DFT results

When monoclinic ordered Sn0.25Ge0.375Si0.375 (Cm) is calculated with HSE, the theoretical band gap is 0.73 eV. When tetragonal Ta5Pd2 (I4/mmm) is calculated with GGA-PBEsol, the formation energy is -0.23 eV/atom. We ran r²SCAN on Cu2Sb-type MnAlGe (P4/nmm) (at 10 GPa) and found that its lowest optical phonon at the zone centre (negative if imaginary) is 133.4 cm⁻¹. When rhombohedral AgInSe2 (R-3m) is calculated with HSE, the formation energy is -0.44 eV/atom. Measurements on AgInSe2 (I-42d) find a formation enthalpy of -241.8 kJ/mol, or -0.6265 eV/atom.